First-principles data

We ran r2SCAN+rVV10 on tetragonal (P42/nmc) HfO2 with La on 3.12% of the cation sites and P on 3.12% of the cation sites (stress-free, one quasi-random Hf30LaPO64 cell) (remark: not checked against measurements; the tetragonal cell is distorted, and is tetragonal only on average) and found that its polycrystalline bulk modulus in the Hill approximation is 186 GPa and its polycrystalline shear modulus in the Hill approximation is 47 GPa.